Calculated properties

[DFT-r2SCAN] ordered Hg₀.₂₅Zn₀.₇₅O (Pmn2₁): rigidity modulus = 29.0 GPa, Young's modulus = 81.1 GPa, Poisson's ratio = 0.40, D_calc = 7.33 g/cc, bulk modulus under hydrostatic loading = 134 GPa, universal elastic anisotropy index = 0.19
[DFT-r2SCAN] RhIrPt₁₄ (Amm2): ΔEf = 0.0 eV atom⁻¹
[DFT-r2SCAN] GaAl3O6 (R-3): electron occupation of the 4s subshell per gallium atom = 0.5, VBM-referenced center of mass of the occupied Ga 4s partial DOS = -5.75 eV, electron occupation of the 4p subshell per gallium atom = 0.8, VBM-referenced center of mass of the occupied Ga 4p partial DOS = -3.71 eV, electron occupation of the 3p subshell per aluminum atom = 0.7, VBM-referenced center of mass of the occupied Al 3p partial DOS = -3.62 eV
[DFT-HSE06] Ce₂USe₄ (I4̄2d): calculated energy gap = 0.0 eV
[r2SCAN+rVV10] TeSeBr (Cmcm): Bader volume averaged over Te sites = 25.9 Å^3, Bader volume averaged over Se sites = 31.2 Å^3, Bader volume averaged over Br sites = 36.0 Å^3
[DFT-r2SCAN] K2Hg7 (P-3m1): ΔEf = -0.2 eV atom⁻¹
[DFT-r2SCAN] CaEuV2O8 (I-4m2): ΔEf = -2.8 eV atom⁻¹
[DFT-r2SCAN] Cu₅ZnAl₂ (I4₁/amd): ρ × λ (worst axis) = 9.03 ×10⁻¹⁶ Ω m²
[DFT-r2SCAN] YTi2Rh4Al (R-3m): electron occupation of the 4d subshell per yttrium atom = 2.1, DOS-weighted average of E − EF over occupied Y 4d states = -2.37 eV, electron occupation of the 3d subshell per titanium atom = 2.7, DOS-weighted average of E − EF over occupied Ti 3d states = -2.50 eV, electron occupation of the 4d subshell per rhodium atom = 8.4, DOS-weighted average of E − EF over occupied Rh 4d states = -3.03 eV
[DFT-r2SCAN] LaRh₂GaSi (I4mm): plasma frequency ωp = 4.40 eV, Fermi velocity vF (rms) = 5.01 ×10⁵ m/s, resistivity–mean free path product (ρλ) = 14.8 ×10⁻¹⁶ Ω m², ωp,min = 3.43 eV, ħω_p (max) = 5.88 eV, resistivity × MFP along the best axis = 8.86 ×10⁻¹⁶ Ω m²
[DFT-r2SCAN] VNi₂Pd (I4/mmm) (remark: metallic, and in good metals electrons carry most of the heat): bulk modulus divided by modulus of rigidity = 2.42, compressional wave velocity = 5.93 km s⁻¹, shear sound velocity = 3.06 km s⁻¹, mean acoustic wave velocity = 3.43 km s⁻¹, Debye temperature TD = 445 K, lower limit of lattice thermal conductivity = 1.3 W m-1 K-1
[r2SCAN+rVV10] CdSb₂ (I4₁22): convex hull distance ΔE_hull = 20 meV atom⁻¹, cohesive energy per atom = 2.34 eV atom⁻¹, D_calc = 6.27 g/cc, spin-orbit-corrected formation energy per atom = -0.033 eV atom⁻¹
[DFT-r2SCAN] CoCu₂ (Cmcm): bulk modulus K = 166 GPa
[DFT-r2SCAN] Y2Pd3Ga4Al (P-4m2): ε2 at 0.5 eV excluding the intraband (Drude) term = 63, ε2 at 0.75 eV excluding the intraband (Drude) term = 52, ε2 at 1 eV excluding the intraband (Drude) term = 33, ε2 at 1.25 eV excluding the intraband (Drude) term = 22, ε2 at 1.5 eV excluding the intraband (Drude) term = 16, ε2 at 2 eV excluding the intraband (Drude) term = 12
[DFT-r2SCAN] Cs2TiSnO4 (Pmmn), 119Sn Mössbauer spectrum: δ(Sn) relative to CaSnO₃ or SnO₂ = 2.70 mm/s, QS(Sn) = 2.41 mm/s, zz component of the Sn electric-field-gradient tensor in its principal axis system = -26.5 ×10²¹ V/m², tin electric field gradient (EFG) asymmetry parameter = 0.78
[DFT-r2SCAN] Ca3Cu2Ga9 (Immm): ε2 at 0.5 eV excluding the intraband (Drude) term = 50, ε2 at 0.75 eV excluding the intraband (Drude) term = 46, ε2 at 1 eV excluding the intraband (Drude) term = 36, ε2 at 1.25 eV excluding the intraband (Drude) term = 41, ε2 at 1.5 eV excluding the intraband (Drude) term = 44, ε2 at 2 eV excluding the intraband (Drude) term = 28
[DFT-r2SCAN] SrCaPt2Ga4 (Amm2): perceptual lightness L* = 79, a* = 1, b* coordinate in CIELAB colour space = 9, colour coordinate C* (CIELAB) = 9
[r2SCAN+rVV10] Tl3U3PuTe8 (R-3m): calculated energy gap including spin-orbit interaction = 0.00 eV
[DFT-r2SCAN] Zr₃Ag₂In₄ (C2/m): D(EF) = 0.41 per eV per atom
[DFT-HSE06] C28H30MnN4O8 (P-1): calculated minimum direct band gap = 2.82 eV
[DFT-r2SCAN] ScAg₃ (Pm3̄n): volume = 18 Å3/atom
[DFT-HSE06] C₉H₁₀Br₃NO (P1̄): calculated minimum direct band gap = 4.65 eV, calculated energy gap including spin-orbit interaction = 4.58 eV
[r2SCAN with spin–orbit coupling] Ba(H₂PO₂)₂ (barium hypophosphite) (Ccce): hole-band spin splitting = 0.00 meV, VB spin-splitting coefficient α = 0.00 eV Å, spin splitting ΔCB = 0.00 meV, coefficient α of the linear-in-k spin splitting in the conduction band = 0.00 eV Å
[DFT-r2SCAN] ordered HfGa₀.₅Al₂.₅ (Pbam): width of the hyperbolic region = 0.00 eV, average interband ε₂ between 800 and 2500 nm = 30
[DFT-r2SCAN] La₂TeO₆ (lanthanum orthotellurate) (P2₁2₁2₁): rigidity modulus = 47.8 GPa, Young's modulus = 126 GPa, Poisson's ratio = 0.32, D_calc = 6.11 g/cc, bulk modulus under hydrostatic loading = 115 GPa, universal elastic anisotropy index = 0.14
[DFT-r2SCAN] RhCu₂Zn₄ (Cmmm): absorption cross section per unit volume of a small sphere in water from 400 to 700 nm = 21 μm²/μm³, absorption cross section per unit volume of a small sphere in water from 700 to 1350 nm = 3.3 μm²/μm³
[r2SCAN+rVV10] PSe₂ (C2/m): volume = 24 Å3/atom
[r2SCAN+U] InGaTiF6 (C2): first-neighbor distance r(Ti–F) = 1.86 Å, first-neighbor distance r(Ga–F) = 2.10 Å, first-neighbor distance r(In–F) = 2.36 Å
[DFT-r2SCAN] Y4In3Al (P4/mmm): electron occupation of the 3p subshell per aluminum atom = 2.2, DOS-weighted average of E − EF over occupied Al 3p states = -2.30 eV
[r2SCAN+rVV10] CsSb2Br7 (P-1): volume = 35 Å3/atom
[r2SCAN+rVV10] Ba₃Mg₂P₄ (C2/m): absorption cross section per unit volume of a small sphere in water from 400 to 700 nm = 5.5 μm²/μm³, absorption cross section per unit volume of a small sphere in water from 700 to 1350 nm = 0.55 μm²/μm³
[DFT-r2SCAN] MgHf₂Cu₆ (P6/mmm): unscreened Drude plasma frequency ħω_p = 4.80 eV, minimum principal-axis bare plasma energy ħω_p,min = 4.13 eV, lowest-energy plasmon = 14.03 eV, LSPR quality factor −ε′/ε″ (λ = 633 nm) = 0.89, opaque-surface solar absorptance α_sol = 32 %, daylight transmittance of a 10 nm film = 34 %